First-principles data

- ZrMnPt (P4/nmm): DFT-PBEsol (remark: not the ground state; without LO-TO splitting) highest Γ-point phonon frequency 239 cm^-1